1. BaAg₂HfF₈ (P2/m): DFT-r2SCAN first-neighbor distance r(Hf–F) 2.01 Å, first-neighbor distance r(Ag–F) 2.39 Å, first-neighbor distance r(Ba–F) 2.59 Å
2. NaCmSiO₄ (Pnma): DFT-r2SCAN first-neighbor distance r(Si–O) 1.61 Å, dNN(Cm–O) 2.29 Å, first-neighbor distance r(Na–O) 2.37 Å
3. C₁₁H₁₂Cl₂ (P1̄): r²SCAN+rVV10 first-neighbor distance r(C–H) 1.08 Å, nearest-neighbour C–C distance 1.39 Å, first-neighbor distance r(C–Cl) 1.76 Å
4. Cd(NH₃)₂S (C2/c): r²SCAN+rVV10 first-neighbor distance r(N–H) 1.01 Å, first-neighbor distance r(Cd–N) 2.32 Å, first-neighbor distance r(H–S) 2.44 Å